First-principles data

Al6TeSe3S2, sheet, on the lattice of Ga6TeSe3S2 | BLYP+D3 (remark: doubtful) | ionization potential (IP) 5.40 eV